DFT results

crystal	system	functional	smallest bond length between O of the adsorbate and Ru of the surface [angstrom]	d_max(O-C) within the adsorbate [angstrom]	adsorbate C–H bond length [angstrom]
HCOO adsorbed on Ru(101̄5) precovered with 2.4 Me-amd per nm²	1.69 nm² cell, Me-amd: N,N'-dimethylacetamidinate	rev-vdW-DF2	2.12	1.27	1.11